Simulation summary

Crystal & Symmetry & Case & Functional & Remark & Result \\
\hline
hydroxylated monoclinic ZrO$_{2}$($\bar{1}$11) with 4.5 bridging OH nm⁻² & - & reaction O-H* + RuCp2 → O-Ru(C5H5)* + CpH (RuCp2 = bis(cyclopentadienyl)ruthenium), supercell area of 1.33 nm² & r2SCAN+rVV10 & - & Bader charge of the reacting O atom at the transition state -1.26 e; Bader charge of the reacting H atom at the transition state 0.22 e; Bader charge of the reacting Ru atom at the transition state 0.77 e \\
α-Ti & P6$_{3}$/mmc, hexagonal & - & HSE06 & not checked against measurements; the lattice has imaginary phonons at 295 K in one or more functionals & product ρλ of resistivity and mean free path (constant mean free path, along a) 14.1 ×10⁻¹⁶ Ω m²; product ρλ of resistivity and mean free path (constant mean free path, along c) 11.9 ×10⁻¹⁶ Ω m²; product ρλ of resistivity and mean free path (constant mean free path, averaged over directions) 13.3 ×10⁻¹⁶ Ω m² \\
amorphous HfO$_{2}$ surface bearing 6.7 OH groups per nm² & - & tetrakis(dimethylamido)hafnium adsorbed on a full inhibitor layer of methoxytrimethylsilane (bound by SiMe3(OMe) + H* → SiC3H9* + CH4O; 2.5 per nm²), less one molecule per cell,, supercell area of 1.19 nm² & transition-state theory on optB88-vdW//r2SCAN+rVV10 & not checked against measurements; one patch of a glass that a learned potential made; with estimated vibrations & Arrhenius activation energy of molecular desorption (250 °C) 1.15 eV; log10 of the rate constant of molecular desorption in s⁻¹ (150 °C) 5.4; log10 of the rate constant of molecular desorption in s⁻¹ (250 °C) 8.1; log10 of the rate constant of molecular desorption in s⁻¹ (350 °C) 9.8 \\
O-deficient, Sr-doped monoclinic Hf$_{0.5}$Zr$_{0.5}$O$_{2}$ (P21/c), 3.12% of cation sites holding Sr and 1.56% of O sites empty for charge neutrality & - & lattice-matched to the polar phase's (111) plane under 0% biaxial strain, own minimum-energy orientation, cation disorder from a single Zr$_{16}$Hf$_{15}$SrO$_{63}$ SQS & r2SCAN & not checked against measurements; the monoclinic phase is strongly distorted & shortest edge of the pseudocubic cell 5.094 Å; middle edge of the pseudocubic cell 5.192 Å; longest edge of the pseudocubic cell 5.432 Å \\
single Fe atom on free-standing monolayer 1H-MoS$_{2}$ with a V_MoS6 vacancy complex (one Mo and its six S neighbours missing) & - & - & r2SCAN+rVV10 & not checked against measurements; the empty opening is metastable; the atom falls into the opening, which then holds it; leaving the opening costs more & barrier to pass through the sheet from where it lands 0.00 eV \\
gaseous AlOI & - & name: iodooxoaluminium & ωB97M-V without VV10//ωB97X-D3(BJ) & - & dipole moment 5.14 D \\
Ti5Si3 & P63/mcm & interstitial Ti & RPBE + transition-state theory with r2SCAN vibrations & the same calculation in r2SCAN missed its lab check on diffusion in compounds; its lowest form is Ti on Si's site plus Si interstitial; uses lower magnetic states in which it wasn't relaxed & log10 of the defect's own diffusion coefficient in cm²/s at 300 °C (along c) -8.8 \\
Pca21-phase ZrO$_{2}$ with silicon on 3.12% of its cation sites and charge-uncompensated vacancies on 1.56% of its O sites & - & stress-free, single Zr$_{31}$SiO$_{63}$ special quasirandom structure, lowest-barrier path found without constraints for polarization reversal in 32 formula units & HSE06 on r2SCAN+rVV10 geometries & not checked against measurements; may be too low; the saddle is unconfirmed; a path that begins at a vacancy wasn't tried & switching barrier 62.5 meV per formula unit \\
β-Si$_{3}$N$_{4}$(0001) terminated with 6.0 NH$_{2}$ and 6.0 NH groups per nm² & - & reaction N-H* + Hf(NMe2)4 → N-Hf(NMe2)3* + HNMe2 (first ligand exchange), surface supercell of 1.50 nm² & HSE06-D3(BJ)//r2SCAN+rVV10 & not checked against measurements & adsorption energy before reaction (negative if bound) -0.95 eV; reaction energy (from the separated reactants to the separated products) -0.75 eV; reaction energy (from the separated reactants to the adsorbed products, before desorption) -0.80 eV; desorption energy of the gaseous product 0.04 eV \\
gas-phase dissociative electron attachment e⁻ + TaMe2 → TaMe⁻ + CH3 & - & - & B2GP-PLYP-D3(BJ)//ωB97X-D3(BJ) & not checked against measurements; spin-contaminated & thermochemical threshold energy at 0 K 2.57 eV \\
gaseous GaCl3(AsH3)⁻ & - & doublet, in loosely held pieces, anion of: (arsine)trichlorogallium & ωB97X-D3(BJ) & - & zero-point energy 0.726 eV; lowest harmonic wavenumber 19 cm-1; highest harmonic wavenumber 2308 cm-1 \\
gas-phase dissociative electron attachment e⁻ + InCp → In⁻ + Cp & - & - & B2GP-PLYP-D3(BJ)//ωB97X-D3(BJ) & not checked against measurements; an atom's spin-orbit lowering may be too small & thermochemical threshold energy at 0 K 3.11 eV \\
ordered In$_{0.125}$Al$_{0.875}$N & Cm, monoclinic & Ta interstitial (Ta$_{i}$), atomically ordered alloy & r2SCAN & the spin is unsure; a lower state may be missing & unpaired electrons (charge +5) 0.0; unpaired electrons (charge +4) 1; unpaired electrons (charge +1) 2; unpaired electrons (charge 0) 1 \\
gas-phase dissociative electron attachment e⁻ + SiMe3(OiPr) → SiMe2(OiPr) + CH3⁻ & - & - & ωB97M-V//ωB97X-D3(BJ) & not checked against measurements & thermochemical threshold energy at 0 K 4.01 eV \\
adsorbed cyclo-C(C)CCHCHCHCH on the (110) surface of molybdenum & - & - & optB88-vdW//rev-vdW-DF2 & the same calculation in rev-vdW-DF2 missed its lab check & formation energy (against CH4(g) and H2(g)) 6.16 eV \\
gas-phase electron-impact dissociative ionization AuCl(NH$_{3}$) + e⁻ → Cl⁺ + Au(NH$_{3}$) + 2e⁻ & - & - & ωB97M-V//ωB97X-D3(BJ) & not checked against measurements & thermochemical threshold energy at 0 K 17.39 eV \\